a-InGaZnO₄, O atom (bonded to 4 Zn at 1.91 to 2.07 Å), no defects, quench #6 by HSE06 on r2SCAN geometries (remark: such values missed their lab check; a learned potential made the glass) => ¹⁷O QCC (C_Q) 2.83 MHz